Simulation summary

| Formula | Space group | Method | γs [J/m^2] | Work function [eV] |
|---|---|---|---|---|
| La5Ni3Ga2Si3BrF | R3m | r2SCAN+rVV10, for its lowest face | 0.36 | 3.53 |
| CsSr2LaRu4Ir4Si4As4 | P4/mmm | r2SCAN, for its lowest face | 0.32 | 0.78 |